First-principles data

GGA-PBEsol gives CoMoPd₂ (space group P4/mmm) a calculated band-gap energy of 0.00 eV. MS-PBEl gives CdMgSe₆Zn₄ (space group P3m1) (-1.5% strain applied along the [11̄00] axis) an electron band mass of 0.12 m_0. r²SCAN gives HgAt (space group Fm-3m) (remark: doubtful: the cell is unstable against strain in DFT) an elastic stiffness c11 of 5.44 GPa, an elastic stiffness c12 of 37.27 GPa and an elastic stiffness c44 of 3.53 GPa. OFR2 gives NW₂ (space group P3̄1m) an electronic DOS in a window of about ±0.2 eV centered on the Fermi energy of 0.543 states/eV per atom. LDA+SOC gives C₂GaNb₄P (space group P6̄m2) (at 4.5 gigapascals) an electronic DOS in a window of about ±0.2 eV centered on the Fermi energy of 0.369 states/eV per atom. DFT-LDA predicts that Ba2PtCu (space group R3m) (-1.5% biaxial strain in the (0001) plane) has an electronic DOS in a window of about ±0.2 eV centered on the Fermi energy of 0.977 states/eV per atom, an average electron speed at the Fermi level of 2.759 10⁵ m/s, an E_strain of 4.000 meV/atom and an average in-plane stress (tensile positive) of -1.264 GPa. PET-MAD-S 1.6+D3(BJ) (machine-learned potential) gives NaTaI6 (space group C2/m) a V/N of 37.7 Å3/atom. r²SCAN+D3(BJ) predicts that InAlTeSe2 (space group Cm) has a V/N of 27.8 Å3/atom.